DFT results

At the SCAN+rVV10 level, HfTiAl4 (No. 216) shows a density of states within about 0.4 eV of the Fermi level of 0.379 states/eV per atom.
According to hybrid DFT (HSE06), Hf3Zr4TiN8 (No. 156) has a density of states within about 0.4 eV of the Fermi level of 0.209 states/eV per atom.
At the DFT (r2SCAN) level, Fe_Ru⁰ in VRuFePt (No. 47) (32-atom host supercell) (remark: doubtful) shows a density of states within about 0.4 eV of the Fermi level of 0.705 states/eV per atom, a spin polarisation near the Fermi level of -51.45 %, a net spin moment of the cell of 20.63 μB and a largest spin moment on one atom of 3.114 μB.
At the DFT (r2SCAN) level, Nb_Al in Pt3Al (No. 140) (25% Nb substitution) (remark: doubtful: the cell's symmetry or starting geometry may have kept it from a lower structure) shows a lattice constant a of 5.535 Å, a lattice constant c of 7.815 Å, a mean distance from the doped site to its 12 nearest neighbours of 2.762 Å and a change in volume per atom of 1.447 %.
According to DFT-PBEsol, a (110) film of Pd5Sn (about 9 Å thick ({111} on the underlying cubic axes)) has a lattice constant a of 4.733 Å, a lattice constant b of 8.550 Å, a mean distance to the nearest neighbour of 2.734 Å and a height between the outermost atoms of 6.810 Å.
According to DFT-PBEsol, a (100)-oriented Cu2NiAsS4 surface (No. 121) (10.4 Å thick layer) has a work function of 5.1 eV.
According to MACE-MPA-0 (machine-learned potential), Np4AsP3 (Im-3m) has an energy of formation of -0.7 eV per atom.
At the r2SCAN+D3(BJ)-ATM level, As_O (3-fold site) in ScIn2AlO6 (No. 12) (site fraction 1/24) shows a net spin moment of the cell of 1 μB and a largest spin moment on one atom of 0.339 μB.